With r²SCAN, we obtain for an O atom (bonded to 2 In and 2 Zn; 3.20 Å from the defect) at an O vacancy holding two H (charge 0; as two H on metals; the missing O was bonded to 4 In; nearest metals In at 2.1 Å, In at 2.3 Å, In at 2.4 Å, In at 2.8 Å and Zn at 3.7 Å) in amorphous ternary oxide containing indium and zinc in a mole ratio of 2 to 1 (remark: such values missed their lab check; a learned potential made the glass) a quadrupole coupling C_Q of ¹⁷O of -1.93 MHz and a field-gradient asymmetry η of 0.87.
With PBEsol ΔSCF on r2SCAN geometries, we obtain for a C–Be defect pair (C_B–Be_B) in boron nitride (No. 216) (charge 0, atom: N with 1 C at 1.46 Å, 2 B at 1.56 to 1.57 Å and 1 Be at 1.68 Å, 1.5 Å from the defect) (remark: such values missed their lab check) a core-level N 1s binding-energy shift (relative to the perfect crystal) of 0.26 eV.
With HSE06, we obtain for a F–Ca defect pair (F_O–Ca_Al) in alpha-alumina (No. 167) (charge -1, spin 1/2, about C1 symmetry, nucleus: O with 4 Al at 1.82 to 2.04 Å, 2.03 Å from the atom with the most spin) (remark: this charge is never the stable one) a principal ¹⁷O hyperfine value (smallest in size) of -141 MHz, a principal ¹⁷O hyperfine value (middle in size) of -141 MHz, a principal ¹⁷O hyperfine value (largest in size) of -172 MHz and a core-polarization part of the isotropic ¹⁷O hyperfine coupling of 5.78 MHz.
Calculations on a parallel-plate capacitor of wurtzite-type AlN(0001) with both Pt(111) plates grounded (8 cation planes thick, fcc Pt strained to fit the film, single domain) with r2SCAN+rVV10 (remark: not checked against measurements) yield a lower principal strain of the electrode to fit the film (positive if tensile) of -3.5 % and a higher principal strain of the electrode to fit the film (positive if tensile) of -3.5 %.
With r2SCAN+rVV10 on rescaled PBEsol geometries, we obtain for the (10-12) surface of Co (P63/mmc) (unreconstructed, terrace ending in a close pair of planes, vicinal to (10-11), second lowest-energy edge termination in PBEsol, whose least coordinated atom is Co with 7 neighbours) (remark: not checked against measurements) a surface energy of 3.00 J/m². Experiment gives Co (Fm-3m) a mean surface energy of 1.95 J/m² (solid at melting point).
Calculations on a Cl atom (in Cl5Si2; bonded to Si; one of 5 alike) of the adsorbed product of the step O-H* + Si2Cl6 → O-Si(SiCl3)Cl2* + HCl (SiCl3 = trichlorosilyl) on AlN(10-10) with one OH on each surface Al atom and one H on each surface N atom (coverage 1.08 × 10¹⁴ cm⁻²) with r2SCAN on r2SCAN+rVV10 geometries (remark: the surface is metastable, as it has a lower form; the product may have lower forms) yield a Bader charge of Cl (ground state) of -0.75 e, a Bader charge of Cl (with the core hole, counting its charge) of 0.00 e, an adsorbate's gain of Bader electrons with the core hole (which overstates the charge transfer) of 0.12 and a range of the initial-state Cl 2p3/2 shifts over the like atoms (highest less lowest) of 0.22 eV.
Calculations on W at the coincidence boundary between Rh (111) and Ti (0001) (area per solute 1.00 nm², surface cell ratio 16:13, relative rotation 13.9°, residual Ti strain 1.6% / 1.6%) with PBEsol (remark: the same calculation in r2SCAN missed its lab check; an idealized interface, with no sites tried inside the Ti; the conductor would break within itself first) yield a Rice-Wang change in the work of separation per solute atom (negative if embrittling) (solute on the Rh fracture surface) of -0.48 eV.
Calculations on gaseous Sn(NMe2)2 (name: bis(dimethylamido)tin) with binary-encounter-Bethe (BEB) theory on G0W0 levels//ωB97X-D3(BJ) (remark: this method missed its lab check) yield a peak total electron-impact ionization cross section of 22.3 Å².
With ωB97M-V//r2SCAN+rVV10, we obtain for the ligand transfer F* + BBr3 → Br* + BFBr2, which hands Br to a top Zr atom (originally bonded to 5 F and 3 O) on surface-fluorinated monoclinic ZrO2(-111) (F coverage: 18.0 atoms/nm²) (lateral cell area of 1.33 nm²) (remark: r2SCAN+rVV10 missed its lab check on barriers; a higher saddle may lie on the way; includes a rearrangement after desorption; the starting site has a lower form; the surface is metastable, as it has a lower form) an overall barrier (largest rise from any state to a later one, desorption included) of 0.37 eV.
Calculations on the Ru interstitial (Ru_i) in zirconium silicate (No. 141) (in the most stable geometry along its diffusion pathway) with r²SCAN (remark: a rival form or path lies close; the supercell may bias an open shell's anisotropy; not checked against measurements) yield a lowest principal value of the elastic dipole (positive if it expands the crystal) (charge +1, Fermi level at the valence band top) of 7.3 eV, a middle principal value of the elastic dipole (positive if it expands the crystal) (charge +1, Fermi level at the valence band top) of 13.1 eV and a highest principal value of the elastic dipole (positive if it expands the crystal) (charge +1, Fermi level at the valence band top) of 18.0 eV.
Calculations on a substitutional Au impurity at the Zr site (Au_Zr) in PZT 50/50 (No. 160) (chemical potentials referenced to the elemental phases) with r2SCAN with HSE06 band edges (remark: not checked against measurements) yield a formation energy with Fermi level in mid gap of 9.94 eV and a most stable charge with Fermi level in mid gap of -3 e.
With transition-state theory on r2SCAN+rVV10, we obtain for the reaction AsH3(g) + CH3* → AsH2* + CH4(g) (exchange with a surface group; the molecule's H atom bonds to the surface group's C atom, and the rest of the molecule stays on the surface) at a surface In atom at the trench's edge on otherwise clean InAs(001)-β2(2×4) (a neighbouring As bears H, 2.96 nm² cell) (remark: not checked against measurements) a log10 of the rate of crossing the barrier in s⁻¹ (from the gas at 1 Torr, per free site, 400 °C) of -1.5, a log10 of the rate of crossing the barrier in s⁻¹ (from the gas at 1 Torr, per free site, 550 °C) of -0.9, a log10 of the rate of crossing the barrier in s⁻¹ (from the gas at 1 Torr, per free site, 700 °C) of -0.4, a log10 of the rate constant of crossing the barrier in s⁻¹ (from the adsorbed state, 400 °C) of 4.7, a log10 of the rate constant of crossing the barrier in s⁻¹ (from the adsorbed state, 550 °C) of 6.0 and a log10 of the rate constant of crossing the barrier in s⁻¹ (from the adsorbed state, 700 °C) of 7.0.
Calculations on the band of the rock of NH2 bonded to Si (2 modes per cell) at the reacting site before the step N-H* + Hf(NEtMe)4 → N-Hf(NEtMe)3* + HNEtMe on NH2/H-terminated Si(100)-(2×1) (one of each per dimer, all NH2 on the same side of the dimer row) (lateral cell size 1.2 nm²) with PBEsol yield a harmonic wavenumber (intensity-weighted mean) of 835 cm-1.
With B3LYP-D4/C-PCM, we obtain for GeH(SiH3)2–SiH3 + H2O (aqueous Ge–Si cleavage assisted by NH3, SiGe cluster model) (3 extra explicit H2O, [etchant] = 1 M, direct route, no adduct) (remark: this method missed its lab check; ωB97M-V's barriers for Ge and SiGe are far above those from measured etch rates) a Gibbs energy rise at 25 °C (between the two points that set ωB97M-V's barrier) of 181.8 kJ/mol.
With HSE06, we obtain for a Ta–Ba defect pair (Ta_Hf–Ba_Hf) in monoclinic hafnium oxide (charge 0, spin 1/2, about C1 symmetry, nucleus: Hf with 7 O at 2.03 to 2.23 Å, 2.16 Å from the atom with the most spin) (remark: this charge is never the stable one) a net spin on the atom (in its Voronoi cell) of -0.007 electrons, a net p spin on the atom (in its PAW sphere) of -0.001 electrons and a net d spin on the atom (in its PAW sphere) of -0.006 electrons.
With harmonic transition-state theory on RPBE//rev-vdW-DF2, we obtain for the reaction CoCl2* + Si* → CoCl* + SiCl* on Co/Si-terminated CoSi(100) precovered with 13.7 Si per nm² (simulation cell of 1.17 nm² in the surface plane) (remark: the surface itself rearranges; the layer rearranges into a higher form than its reference, and a lower one may exist; the barrier may be too high, as the path starts above the reactants' lowest state; a lower path, on which other bonds change too, may exist; the path may rise further; the barrier may be too low, as DFT didn't follow the whole path; only an estimate, as no saddle converged) a log10 of the backward rate constant in s⁻¹ (300 °C, per site at unit coverages) of -5.5.
With HSE06, we obtain for a substitutional Fe impurity at the Ge site (Fe_Ge) in rutile germanium dioxide (No. 136) (charge +1, spin 3/2, about D2h symmetry, nucleus: O with 1 Fe at 1.88 Å and 2 Ge at 1.91 Å, 1.88 Å from the atom with the most spin, mean of 2 alike) a net p spin on the atom (in its PAW sphere) of -0.021 electrons.
With harmonic transition-state theory on r2SCAN+rVV10//rev-vdW-DF2, we obtain for H2O_ads + O_ads → 2 OH_ads on Mo(110) pre-covered with 8.0 O per nm² (simulation cell of 1.12 nm² in the surface plane) (remark: the same calculation in rev-vdW-DF2 missed its lab check on clean surfaces' barriers; the layer rearranges into a higher form than its reference, and a lower one may exist) a log10 of the forward rate constant in s⁻¹ (200 °C, per site at unit coverages) of 8.9, a log10 of the forward rate constant in s⁻¹ (300 °C, per site at unit coverages) of 9.6, a log10 of the forward rate constant in s⁻¹ (400 °C, per site at unit coverages) of 10.0 and a log10 of the backward rate constant in s⁻¹ (300 °C, per site at unit coverages) of 6.7.
With r2SCAN+rVV10, we obtain for a C atom (bonded to 3 H and C; one of 2 alike) of intact adsorbed AlMe2(OiPr) on (0001) face of SiC (4H polytype) bearing one OH per uppermost Si atom (coverage 1.02 × 10¹⁴ cm⁻²) (remark: an idealized termination) a bond length C-H of 1.09 Å, a bond length C-C of 1.52 Å and a height above the adsorbate-free surface's top heavy atom of 3.0 Å.
With RPBE//rev-vdW-DF2, we obtain for Cl elimination from adsorbed SiH2Cl2 to adsorbed SiH2Cl on Si-terminated CoSi2(111) carrying 3.4 EtCp/nm² (simulation cell of 1.49 nm² in the surface plane) (remark: the layer rearranges into a lower form than its reference; the layer has a lower arrangement that the search missed; only an estimate, as no saddle converged) a reverse activation barrier from the separately adsorbed products of 1.43 eV.
With harmonic transition-state theory on rev-vdW-DF2, we obtain for the dissociation of adsorbed MoOCl4 into adsorbed MoCl4 and O on Cl-covered, Si-terminated tetragonal MoSi2(112) (6.5 Cl nm⁻²) (simulation cell of 1.24 nm² in the surface plane) (remark: this method missed its lab check on clean surfaces' barriers; the surface itself rearranges; the layer rearranges into a higher form than its reference, and a lower one may exist; may include a further rebuilding of the surface; the barrier may be far too high, as the top wasn't joined to the reactant; any barrier to entering the layer is left out; no saddle, as the path falls straight to the products; may be too fast, as any rise to the separated fragments isn't counted) a log10 of the reaction probability per collision from the gas (300 °C, if the layer doesn't block it) of -1.0.
With HSE06 on r2SCAN geometries, we obtain for an O atom (bonded to 1 Ga and 3 Zn; 3.65 Å from the defect) at an O vacancy holding one H (charge +1; as H on metal; the missing O was bonded to 1 Ga and 2 Zn; nearest metals Zn at 1.8 Å, Ga at 1.8 Å, Ga at 2.8 Å, Zn at 2.9 Å and Zn at 3.4 Å) in amorphous InGaZnO_x (In/Ga/Zn molar ratio 1/3/6) (remark: such values missed their lab check; a learned potential made the glass) a quadrupole coupling C_Q of ¹⁷O of 5.77 MHz.
Calculations on scandium on the hafnium site near the interface of a-HfO2 on a-InGaZn4O7 (layer: amorphous HfO2, distance from interface 1: 0.7 Å, bonded atoms: 5 O) with TASK (remark: one site in one model; involves a charge at which the stack's own anions bond to each other; the same calculation in HSE06 missed its lab check) yield a transition level above valence band of amorphous InGaZn4O7 (+1/-1) of 0.50 eV.
Calculations on an O atom (bonded to 1 In and 2 Ga; 2.81 Å from the defect) at interstitial H (charge +1; as a hydroxyl; nearest metals Ga at 2.3 Å, In at 2.7 Å, Ga at 3.1 Å, In at 3.3 Å and Ga at 3.3 Å) in amorphous ternary oxide containing indium and gallium in a mole ratio of 1 to 2 with r²SCAN (remark: not checked against measurements; a learned potential made the glass; without the cell's charged background, about 0.2 eV higher per unit of positive charge; with the core hole its sign may differ) yield an initial-state O 1s binding-energy shift (relative to its element's mean in the defect-free film) of -0.01 eV and an initial-state O 1s binding-energy shift (relative to the same atom without the defect) of 0.11 eV.